Computed values

formula; system; theory; remark; ⁷⁵As nuclear quadrupole coupling constant [MHz]; quadrupole asymmetry parameter; spin-up minus spin-down electron count in the atom's Voronoi cell [electrons]; l = 1 component of the spin population in the atom's PAW sphere [electrons]; d-projected spin magnetization within the atom's PAW sphere [electrons]
ZB GaAs; vacancy–Mg complex (VAs–MgGa), charge +1, spin 1/2, about C3v symmetry, nucleus: As with 4 Ga at 2.43 to 2.49 Å, 2.43 Å from the atom with the most spin, mean of 3 alike; HSE06; "this charge is never the stable one; not fully relaxed"; 38.0; 0.16; 0.015; 0.006; 0.001